Simulation summary

| Formula | Space group | System | Functional | Remark | Density of states within about 0.2 eV of the Fermi energy [states/eV per atom] |
|---|---|---|---|---|---|
| ZrMoS4 | P-6m2 | +1.5% uniaxial strain along [11-20] | LDA+SOC | doubtful | 0.185 |